DFT results

With r²SCAN, we obtain for a neutral C interstitial defect (C(i)) in ordered Hf0.25Zr0.75P [Pm-3m] (32-atom supercell) a DOS near E_F (about ±0.4 eV) of 0.413 states/eV per atom.
With PBEsol, we obtain for CoPd2Pt [R3m] a net spin moment of 0.7 μB/atom.